Simulation summary

When the reaction Ti(NH)Br4* → TiBr4* + NH* on N/Ti-terminated TiN(100) is calculated with harmonic transition-state theory on r2SCAN+rVV10//rev-vdW-DF2 (remark: the same calculation in rev-vdW-DF2 missed its lab check on barriers), the log10 of the rate constant of the forward reaction in s⁻¹ at 200 °C is -11.3, the log10 of the rate constant of the forward reaction in s⁻¹ at 300 °C is -7.1, the log10 of the rate constant of the forward reaction in s⁻¹ at 400 °C is -4.2 and the log10(k$_{rev}$/s⁻¹) at 300 °C, per site at unit coverages is -4.2. When the gas-phase ion-pair formation e⁻ + MoI → Mo⁺ + I⁻ + e⁻ is calculated with r2SCAN-D4//ωB97X-D3(BJ) (remark: not checked against measurements), the 0 K thermochemical limit for the reaction is 7.02 eV. When a short-circuited Ru(0001)/Hf$_{0.5}$Zr$_{0.5}$O$_{2}$(111)/Ru(0001) capacitor with a polar Pca2_1 film (6 cation planes thick, ordered alloy, hcp Ru strained to fit the film, abrupt single-domain model, polarization counted from cubic fluorite, with 1/2 O removed and 1/2 N added for each outermost cation at its top interface, polarized away from the top interface, planes counted from the interface that the polarization points away from) is calculated with r2SCAN+rVV10 (remark: not checked against measurements), the Bader charge averaged over the cations in cation plane 1 is 2.54 e, the Bader charge averaged over the cations in cation plane 2 is 2.67 e, the Bader charge averaged over the cations in cation plane 3 is 2.67 e, the Bader charge averaged over the cations in cation plane 4 is 2.67 e, the Bader charge averaged over the cations in cation plane 5 is 2.67 e and the Bader charge averaged over the cations in cation plane 6 is 2.51 e. When initially bare W(110), after adsorbing 3.5 F per nm² (0.85 nm² cell) is calculated with r2SCAN+rVV10 (remark: from a provisional projection), the mean ICOHP of the intact W–W back bonds before modification, for surface W bonded to 1 F of the added atoms is -2.60 eV and the post-modification mean ICOHP of surviving W-W back bonds at surface W bonded to 1 added F is -2.39 eV. When a Zn atom occupying a La lattice site in hexagonal La$_{2}$O$_{3}$ (total magnetic moment 2 μB for q = +1 and 1 μB for q = 0) is calculated with HISS (remark: the same atoms are lower as another defect; such values missed their lab check), the Franck–Condon energy E$_{FC}$ in final charge state +1, from the ground-state geometry of initial charge state 0 is 1.12 eV, the Huang–Rhys factor in charge state +1, starting from the geometry of charge state 0 is 41, the effective harmonic phonon energy of the q = +1 potential energy curve in the +1/0 configuration coordinate diagram is 23 meV, the Franck–Condon energy E$_{FC}$ in final charge state 0, from the ground-state geometry of initial charge state +1 is 1.23 eV, the Huang–Rhys factor in charge state 0, starting from the geometry of charge state +1 is 42 and the effective harmonic phonon energy of the q = 0 potential energy curve in the +1/0 configuration coordinate diagram is 25 meV. When Ca-substituted polar orthorhombic Hf$_{0.5}$Zr$_{0.5}$O$_{2}$ with Ca on 6.25% of cation sites and 3.12% of the O sites vacant to compensate it (single-domain (001) epitaxial film at +2% in-plane biaxial strain, single Hf$_{15}$Zr$_{15}$Ca$_{2}$O$_{62}$ SQS, 1 ∥ long axis, 3 ∥ polarization defined relative to the fluorite phase) is calculated with r2SCAN meta-GGA (remark: not checked against measurements), the piezoelectric tensor component e$_{33}$ is -1.67 C m⁻², the piezoelectric tensor component e$_{31}$ is -2.76 C m⁻², the piezoelectric tensor component e$_{32}$ is -1.93 C m⁻², the piezoelectric tensor component e$_{15}$ is -0.56 C m⁻² and the piezoelectric tensor component e$_{24}$ is 0.36 C m⁻². When a vacuum-separated Hf$_{0.5}$Zr$_{0.5}$O$_{2}$ (-111) slab containing 5 cation layers and constructed from the monoclinic structure (space group P21/c) (interleaved Hf and Zr planes, top and bottom surfaces each with 1 NH$_{3}$ adsorbed per 44 Å² cell) is calculated with PBEsol on r2SCAN+rVV10 geometries (remark: not checked against measurements; sensitive to the arrangement of H), the absolute vacuum-level difference between the two surfaces is 0.00 eV. We ran r2SCAN meta-GGA on a Ga atom (bonded to 4 O at 1.83 to 1.85 Å) in Ga-Zn-O in the amorphous phase (Ga:Zn at. ratio 1:2) (pristine structure from quench run 1) (remark: such values missed their lab check; a learned potential made the glass) and found that its gallium-71 quadrupolar coupling C_Q is -8.0 MHz and its electric field gradient asymmetry parameter is 0.67. We ran r2SCAN with semicore states on a Zn atom (bonded to 5 O at 1.98 to 2.30 Å) in amorphous In-Zn oxide (In:Zn = 1:1) (defect-free, quenched sample 2) (remark: such values missed their lab check; a learned potential made the glass; the sign means little, as η is near 1) and found that its ⁶⁷Zn quadrupolar coupling constant C_Q is 15.0 MHz. We ran RPBE at r2SCAN's lattice on N on O's site next to Sr on Hf's site in HfO2 (Pca21) (charge 0, at a 3-fold site of O, C1 symmetry, local vibrational mode: the only one, mainly a stretch of O-N) (remark: its lab check passed, but had no case like this) and found that its harmonic vibrational frequency is 980 cm^-1. When the reaction O-MoCl4* + Si2H6 → O-MoHCl3* + SiH2(SiH3)Cl (ligand swap with a co-reactant; following O-H* + MoCl5 → O-MoCl4* + HCl; the grafted Mo is bonded to one O of the surface) on hydroxylated α-cristobalite SiO$_{2}$(101) with 4.9 single silanols per nm² (1.63 nm² supercell) is calculated with r2SCAN+rVV10, the r(Mo-H), bond formed, in the product geometry is 1.66 angstrom. When Si:Sn (Fd-3m, 3.12 at.% substitutional, N_Sn = 1.5×10²¹ cm⁻³) (periodically repeated neutral dopants, lattice constants fixed at the undoped r2SCAN values, no SOC) is calculated with r2SCAN meta-GGA (remark: the same calculation in HSE06 missed its lab check), the calculated change in E$_{g}$ with doping (host-like valence edge to host-like conduction edge) is -0.063 eV. We ran PBEsol ΔSCF on r2SCAN+rVV10 geometries on a C atom (in C6H19HfN4; bonded to 2 H, N and C; one of 2 alike) of the adsorbed product of the step N-Hf(NEtMe)3* + N2H4 → N-Hf(NEtMe)2(NHNH2)* + HNEtMe (earlier: Hf(NEtMe)4 binds at N-H and loses NEtMe as HNEtMe) on β-Si3N4(0001) with 6.0 NH2 and 6.0 NH per nm² (coverage 0.67 per nm²) (remark: not checked against measurements; the product may have lower forms) and found that its C 1s chemical shift referenced to the carbon atom bonded to 2 H, N and C in the free tetrakis(ethylmethylamido)hafnium molecule is -1.45 eV. We ran DD-PBE0 on HSE06 geometries on interstitial Cd in Si (charge +1, spin 1/2, about Td symmetry, nucleus: Si with 4 Si at 2.35 to 2.36 Å, 4.72 Å from the atom with the most spin, mean of 4 alike) (remark: this charge is never the stable one; probably depends on the cell's size) and found that its Voronoi atomic spin population ρ is 0.003 electrons. When B in place of one Si atom in the top plane of the Ru/Si-terminated CsCl-type RuSi(110) surface is calculated with RPBE on rescaled rev-vdW-DF2 geometries (remark: the same calculation in rev-vdW-DF2 missed its lab check on pure metals), the formation energy of substitutional B at the Si site relative to BH$_{3}$(g) − 3/2 H$_{2}$(g) and Si(s) is 1.26 eV and the impurity segregation energy, E(this site) − E(same site type 4.2 Å deep) is 0.46 eV. When one Sn atom replacing one Si atom 1.5 Å under the Si-terminated (111) face of CoSi$_{2}$ is calculated with BEEF-vdW on rescaled rev-vdW-DF2 geometries (remark: the same calculation in rev-vdW-DF2 missed its lab check on pure metals; the thin clean slab is slightly more stable with its upper planes slid; metastable, as the impurity lies lower away from the site), the impurity formation energy E$_{form}$ for Sn in place of Si, relative to the elemental solids α-Sn and Si is 1.88 eV and the impurity segregation energy, E(this site) − E(same site type 6.1 Å deep) is 0.08 eV.